Computed values

HSE06@PBE run on PbSnSTe in R3m, (11-20) surface, 4.4 Å film finished: calculated band gap = 1.8 eV
DFT (PBE) run on tetragonal PtZnAl₄ in I422, (100) surface plane, t_film = 12.3 Å (remark: doubtful: it includes the strain energy of another functional's geometry) finished: surface energy = 1.1 J/m2
DFT (r2SCAN) run on trigonal ScZr in P3m1, W_Sc (site 2 of 5), 5% W-doped finished: lattice constant a = 3.265 Å, lattice constant c = 25.70 Å, mean distance from the doped site to its 12 nearest neighbours = 3.154 Å, change in volume per atom = -1.484 %
GLLB-SC run on t-zirconia, (100) surface plane, t_film = 9.0 Å finished: calculated band gap = 5.9 eV [measured: bulk ZrO2 (tetragonal, P42/nmc): band gap = 5.8 eV]
DFT (r2SCAN) run on monoclinic Ag₂CuAl in Cm, (010) surface plane, t_film = 7.4 Å finished: density of states within about 0.2 eV of the Fermi level = 0.340 states/eV per atom
PW91 run on orthorhombic NiSi (nickel monosilicide) in Pmmn, (110) surface plane, t_film = 8.9 Å finished: work function = 4.8 eV [measured: NiSi (Pnma): work function = 4.84 eV]
DFT (PBE) run on orthorhombic SiC (silicon carbide) in Imm2 finished: density of states within about 0.4 eV of the Fermi level = 0.199 states/eV per atom
DFT-LDA run on monoclinic Be₆Te₅Se in Cm finished: formation energy = -0.4 eV/atom
DFT (PBE) run on CaMg in R-3m, (11-20) surface, 7.4 Å film finished: density of states within about 0.2 eV of the Fermi level = 1.096 states/eV per atom
DFT (PBEsol) run on delafossite PdCoO₂, (112̄0) surface plane, t_film = 8.4 Å finished: surface energy = 1.8 J/m2
DFT (r2SCAN) run on wolframite-type manganese tungstate, (001) surface plane, t_film = 7.5 Å finished: magnetic moment = 0.8 μB/atom
DFT (PBEsol) run on monoclinic LaY₅Nb₂O₁₄ in C2/m (remark: doubtful) finished: electron effective mass = 1.69 m_e
DFT (PBEsol) run on tetragonal MgHg₂ in I4/mmm, (100) surface plane, t_film = 3.9 Å (remark: doubtful) finished: density of states within about 0.2 eV of the Fermi level = 0.412 states/eV per atom
DFT (PBEsol) run on L10 NiFe in P4/mmm, (110) surface, 7.0 Å film finished: density of states within about 0.2 eV of the Fermi level = 1.024 states/eV per atom, spin polarisation near the Fermi level = -68.85 %, largest spin moment on one atom = 2.882 μB
DFT (PBE) run on SnS2 in Fd-3m, neutral Sn vacancy, 48-atom cell finished: net spin moment of the cell = 2 μB, largest spin moment on one atom = 0.434 μB
PBE+D3(BJ) run on monoclinic IrBr₃ (iridium(III) bromide) in C2/m, two-dimensional structure, 1 monolayer finished: cleavage energy = 0.3 J/m2